DFT results

Crystal	Space group	Case	Functional	Remark	Result
Ag₃Bi₂In₂	C2/m	lattice fixed to that of In₂Ag₃Sn₂	GGA-PBEsol	-	electronic density of states near the Fermi level (within about 0.2 eV) 0.366 states/eV per atom
AsGaInSb	R3m	(0001) plane strained biaxially by +2%	GGA-PBE	-	electronic density of states near the Fermi level (within about 0.2 eV) 0.114 states/eV per atom; total energy per atom referenced to zero strain 6.281 meV per atom; average in-plane stress (σ_xx + σ_yy)/2 (tensile > 0) 1.603 GPa
Bi₃Ga₂In	P3m1	-	MS2	-	electronic density of states near the Fermi level (within about 0.2 eV) 0.127 states/eV per atom
MoNbW	P3m1	at a pressure of 6 GPa	GGA-PBE	-	electronic density of states near the Fermi level (within about 0.2 eV) 0.481 states/eV per atom; mean Fermi velocity ⟨v_F⟩ 7.998 10⁵ m/s
TiReS4	-	sheet	PBEsol+SOC	-	electronic density of states near the Fermi level (within about 0.2 eV) 0.318 states/eV per atom
CaIn₂Li	F4̄3m	-	DFT-LDA	-	electronic density of states near the Fermi level (within about 0.2 eV) 0.556 states/eV per atom; mean Fermi velocity ⟨v_F⟩ 5.785 10⁵ m/s
Ta3NbS8	-	sheet, +3% biaxial strain in its plane	GGA-PBEsol	-	electronic density of states near the Fermi level (within about 0.2 eV) 0.731 states/eV per atom; total energy per atom referenced to zero strain 25.89 meV per atom; average in-plane stress (tensile positive) 4.290 N/m
InPtZn	Imma	ε_[001] = -1.2%, uniaxial	LDA (VWN)	-	electronic density of states near the Fermi level (within about 0.2 eV) 0.332 states/eV per atom
BaPd2PAs	P4/mmm	-	TPSS	doubtful	electronic density of states near the Fermi level (within about 0.2 eV) 0.407 states/eV per atom
Co₂Fe₃	I4/mmm	(001) plane strained biaxially by +2.25%	r²SCAN	-	electronic density of states near the Fermi level (within about 0.2 eV) 0.395 states/eV per atom; spin polarization ratio near the Fermi energy -35.88 %; maximum atom-resolved spin moment 2.972 μ_B
NaLaAg2Zn2	Cm	-	GGA-PBE	-	electronic density of states near the Fermi level (within about 0.2 eV) 0.621 states/eV per atom
SSeV	P3m1	(0001) plane strained biaxially by -0.8%	PBE+D3(BJ)	doubtful	electronic density of states near the Fermi level (within about 0.2 eV) 0.665 states/eV per atom; maximum atom-resolved spin moment 0.393 μ_B
WZrSe2Te2	P3m1	on the lattice of WMoSe2Te2	GGA-PBE	-	electronic density of states near the Fermi level (within about 0.2 eV) 0.482 states/eV per atom
NbTa₂W₃	Cmmm	-	DFT-LDA	-	electronic density of states near the Fermi level (within about 0.2 eV) 0.718 states/eV per atom
TiVSi4	F222	at 1.5 GPa	r²SCAN	-	electronic density of states near the Fermi level (within about 0.2 eV) 0.309 states/eV per atom
TaNbMoSi6	P2	-1% uniaxial strain along [001]	GGA-PBEsol	-	electronic density of states near the Fermi level (within about 0.2 eV) 0.337 states/eV per atom; total energy per atom referenced to zero strain 1.628 meV per atom; axial stress under uniaxial loading (tensile positive) -3.543 GPa